Simulation summary

DFT-r2SCAN gives tetragonal Sc3Se (No. 82) a magnetisation μ_0M of 0.085 T and an electron spin polarisation at ε_F of 26 %.

r2SCAN+rVV10 predicts that cubic Fr2OsCl6 (No. 225) has a magnetisation μ_0M of 0.086 T.

DFT-r2SCAN gives triclinic Pd5Pt2Ag2 (No. 2) a magnetisation μ_0M of 0.15 T and an electron spin polarisation at ε_F of -37 %.

DFT-r2SCAN predicts that FePdAu (I4mm) has a magnetisation μ_0M of 0.91 T and an electron spin polarisation at ε_F of -65 %.

r2SCAN+U predicts that tetragonal Ba4Bi3CuO12 (No. 139) has a magnetisation μ_0M of 0.016 T and an electron spin polarisation at ε_F of -40 %.

r2SCAN+rVV10 predicts that orthorhombic CsEuZnS3 (No. 63) has a magnetisation μ_0M of 0.42 T and an electron spin polarisation at ε_F of 100 %.

DFT-r2SCAN predicts that orthorhombic Nb6VAu (No. 65) has a magnetisation μ_0M of 0.056 T and an electron spin polarisation at ε_F of 9 %.

DFT-r2SCAN predicts that tetragonal CoRh2 (No. 129) has a magnetisation μ_0M of 0.77 T and an electron spin polarisation at ε_F of -25 %.